| formula | system | functional | remark | result |
|---|---|---|---|---|
| reaction Al(N(CH3)2)(CH3)* → Al(CH3)* + N(CH3)2* on Mo(321) | - | rev-vdW-DF2 | this method missed its lab check | activation barrier relative to the adsorbed reactant 0.12 eV |
| interstitial H in amorphous InGaZnO4 of low density (5.24 g/cm³) | 168-atom sample no. 7 | HSE06 + transition-state theory with r2SCAN prefactors | a learned potential made the glass; the activation energy is too high, to judge by measurements | log10 of the defect diffusion coefficient in cm²/s for charge state +1 at 100 °C -17.0; log10 of the defect diffusion coefficient in cm²/s for charge state +1 at 200 °C -13.8; log10 of the defect diffusion coefficient in cm²/s for charge state +1 at 300 °C -11.8; log10 of the defect diffusion coefficient in cm²/s for charge state +1 at 400 °C -10.3 |